First-principles data

AgBiOTe(100) in P4/nmm, #129, 8.1 Å thick film by PBE → ionization energy 4.1 eV